Calculations on gaseous In(OH)(Me-amd)2 (name: bis(N,N'-dimethylacetamidinato)(hydroxo)indium) with r²SCAN-D4//ωB97X-D3(BJ) (remark: not checked against measurements) yield a vertical ionization potential of 6.85 eV, an adiabatic ionisation energy of 6.79 eV, an adiabatic EA (anion rearranges during geometry optimization) of 0.20 eV and a vertical electron detachment energy of the rearranged anion of 2.37 eV.
Calculations on gaseous SbMe2(NHtBu) (name: (tert-butylamido)dimethylantimony) with ωB97M-V//ωB97X-D3(BJ) (remark: not checked against measurements) yield a vertical ionization potential of 8.19 eV and an adiabatic ionisation energy of 7.42 eV.
With PBE0-D3(BJ)//ωB97X-D3(BJ), we obtain for gaseous Hf(NHMe)(NMe2)3 (name: tris(dimethylamido)(methylamido)hafnium) (remark: not checked against measurements) a vertical ionization potential of 7.09 eV and an adiabatic ionisation energy of 6.75 eV.
Calculations on gaseous LaCl2(NEt2) (name: dichloro(diethylamido)lanthanum) with r²SCAN-D4//ωB97X-D3(BJ) (remark: not checked against measurements) yield a vertical ionization potential of 7.98 eV, an adiabatic ionisation energy of 7.20 eV, a vertical electron affinity of 0.94 eV, an EA_adiab of 1.01 eV and a VDE (anion) of 1.10 eV.
With CCSD(T)//ωB97X-D3(BJ), we obtain for gaseous TiCl4(NCMe) (name: (acetonitrile)tetrachlorotitanium) (remark: not checked against measurements) a vertical ionization potential of 10.59 eV and an adiabatic ionisation energy of 9.59 eV.